First-principles data

## Cu3S3TaTe (R3m, no. 160)
MACE-MPA-0 (machine-learned potential) results
bulk modulus B: 32 GPa

## CO2 (Fm-3m)
RPA@r²SCAN results
energy difference ΔE with respect to the Cc phase: 3264 meV/atom

## Co7Fe2Pt3 (Cm, no. 8), -2% (001) biaxial strain
GGA-PBEsol results
lattice constant a: 12.94 Å
lattice constant b: 2.564 Å
c-axis length: 8.416 Å
volumetric mass density: 13.20 g/cm^3
average nearest-neighbor distance: 2.417 Å
shortest bond length from Co to its first coordination sphere: 2.357 Å

## CoIrTaZn (F-43m, no. 216)
rMS-RPBEl results
density of states N(E) averaged over approximately E_F ± 0.2 eV: 0.301 states/eV per atom
⟨v_F⟩: 4.170 10⁵ m/s
spin polarization near E_F: 90.64 %
largest single-site spin moment (m_max): 1.208 Bohr magnetons

## Mn2RuGaN (P4/mmm)
GGA-PBEsol results
net magnetization: 0.50 Bohr magnetons per atom

## Ti5Ru4Al (P4/mmm)
GGA-PBEsol results
remark: without LO-TO splitting
highest Γ-point phonon frequency: 367 cm^-1

## LiVBr4 (P2/m), spins up-up-down
HSE results
net magnetization: 0.11 Bohr magnetons per atom

## AgAuIr4Y6 (I4/mmm, no. 139)
GGA-PBEsol results
volume: 20.5 Å^3/atom

## Cs2Li4O6Re (P-3m1, no. 164), constrained to the Cs2Li4UO6 lattice
HSE results
average nearest-neighbor distance: 2.171 Å
average distance from the Re site to its 6 nearest neighbors: 1.931 Å

## ordered In0.8Ga0.2P0.6As0.4 (Imm2, no. 44), (001)-plane biaxial strain: +2%, cell clamped out of plane
PET-OMat-S (machine-learned potential) results
elastic strain energy: 7.850 meV/atom
direction-averaged in-plane stress σ_ip (positive for tension): 2.288 GPa

## AuCu4U (F-43m, no. 216), +2.4% [001] uniaxial strain, lateral dimensions fixed
LDA results
remark: not the ground state
net magnetization: 0.21 Bohr magnetons per atom

## B4CrMgMn2 (Pmmm, no. 47)
GGA-PBEsol results
volumetric mass density: 5.359 g/cm^3
average nearest-neighbor distance: 1.966 Å
lattice constant a: 2.849 Å
lattice constant b: 2.888 Å
c-axis length: 8.638 Å
average distance from the Mn site to its 6 nearest neighbors: 2.072 Å

## zircon gadolinium vanadate
GGA-PBEsol results
remark: doubtful
directionally averaged hole effective mass (harmonic mean): 5.366 m0

## KHf2PbSe6 (C2/c)
GGA-PBEsol results
density of states N(E) averaged over approximately E_F ± 0.4 eV: 0.207 states/eV per atom

## Ag2HfSe3 (Cmc2_1, no. 36)
MACE-MPA-0 (machine-learned potential) results
E_f: -0.59 eV atom⁻¹

## Ag2GeMgTe4 (Ama2, no. 40)
HSE results
E_f: -0.37 eV atom⁻¹

## C2Cr2Hf3N3 (R3m, no. 160)
MACE-MPA-0 (machine-learned potential) results
E_f: -0.96 eV atom⁻¹

## Al3LaPd2RhY2 (Amm2, no. 38)
MACE-MPA-0 (machine-learned potential) results
lowest optical-branch frequency at the BZ center (negative for an imaginary mode): 76.95 cm^-1

## ordered ReSe1.5Te0.5 (P-6m2, no. 187)
rev-vdW-DF2+SOC results
remark: doubtful
density of states N(E) averaged over approximately E_F ± 0.4 eV: 0.831 states/eV per atom
largest single-site spin moment (m_max): 0.074 Bohr magnetons
maximum magnitude of the site-projected orbital moment: 0.035 Bohr magnetons

## AgCuInPd (Pmm2, no. 25)
SevenNet-0 (machine-learned potential) results
E_f: -0.19 eV atom⁻¹

## PbCd3SSe3 (P3m1)
GGA-PBEsol results
electron effective mass: 0.22 m0

## Hg2Mg5S4Se3 (R3m, no. 160)
N12 results
calculated band gap: 0.52 eV

## CuInS2 (R-3m, no. 166)
GGA-PBEsol results
calculated band gap: 0.96 eV
measured: CuInS2 (phase not stated): band gap = 1.55 eV (77 K)

## AlAuO6Ti2 (P4/mmm, no. 123), under 3 GPa pressure
HSE results
volume: 10.7 Å^3/atom

## AlCuPt3Ti (Amm2, no. 38)
revTPSS results
remark: doubtful: it includes the strain energy of another functional's geometry
E_f: -0.68 eV atom⁻¹

## Ru7Zr (Fm-3m, no. 225)
OFR2 results
calculated band gap: 0.00 eV

## C5HfMoTi3 (R3m, no. 160)
HSE results
remark: doubtful: it includes the strain energy of another functional's geometry
E_f: -0.81 eV atom⁻¹

## CrMnW2 (Fm-3m, no. 225)
GGA-PBEsol results
remark: doubtful
shear modulus (VRH average): 128.0 GPa
polycrystalline Young's modulus (Hill): 337.5 GPa
stiffness matrix element C11: 494.1 GPa
ν (Hill average): 0.318
longitudinal wave velocity of the polycrystalline aggregate: 5.678 km/s
aggregate shear-wave velocity V_S: 2.932 km/s

## Ca6AlSnO2 (Fm-3m), +1.5% biaxial strain in the (001) plane
r²SCAN results
volume: 22.8 Å^3/atom

## Ag2GeS2Se2Zn (Fmm2, no. 42)
r²SCAN results
calculated minimum direct band gap: 0.416 eV

## N3TaZn2 (C2/m, no. 12)
SevenNet-0 (machine-learned potential) results
E_f: -0.41 eV atom⁻¹

## CoSi2WZr (I-4m2, no. 119), -1.5% (001) biaxial strain
rMS-RPBEl results
density of states N(E) averaged over approximately E_F ± 0.2 eV: 0.646 states/eV per atom
spin polarization near E_F: -11.61 %
largest single-site spin moment (m_max): 1.288 Bohr magnetons